PBEsol run on Tl3SbS3 (R3m) finished: cell volume per atom = 26.7 Å³/atom
PET-OMat-S (machine-learned potential) run on ordered Cd0.25Hg0.25Zn0.5S (I-42m) finished: cell volume per atom = 23.2 Å³/atom
PBEsol run on Hf3Ge3N8 (R-3m), -3% biaxial strain in the (11-20) plane finished: εs = 25.2
PBEsol run on MgScAlHfN4 (P2/m) finished: conduction-band effective mass = 0.31 m₀